Simulation summary

A neutral N vacancy (site 4 of 5) in monoclinic Hf8CN7 [No. 10] (calculated in a cell of 32 atoms) was studied in GGA-PBEsol, where its density of states within about 0.4 eV of the Fermi level equals 0.254 states/eV per atom.
Within HSE, neutral As on the P site in hexagonal ordered HfAs0.5P0.5 [No. 194] (calculated in a cell of 32 atoms) is found to have a density of states within about 0.4 eV of the Fermi level of 0.204 states/eV per atom.
Within r²SCAN+rVV10, a Zr atom occupying a vanadium lattice site in tetragonal V2Cr3 intermetallic [No. 139] (1 out of 10) is found to have a density of states within about 0.4 eV of the Fermi level of 0.833 states/eV per atom.
An I atom occupying a Se lattice site (site 3 of 5) in triclinic titanium selenide (Ti3Se5) [No. 2] (1 out of 20) was studied in r²SCAN, where its density of states within about 0.4 eV of the Fermi level equals 0.631 states/eV per atom.